Calculated properties

formula	symmetry	case	method	computed largest energy gap near the Fermi level [eV]	computed HOMO-LUMO gap [eV]	net magnetic moment of the simulation cell (spin only) [μB]	largest local spin magnetic moment μ_spin [μB]
orthorhombic Ag3PSe4	Pmn2_1	Cr_Ag (site 2 of 2), substitution level 1/12	DSH	0.980	0.980	5	4.231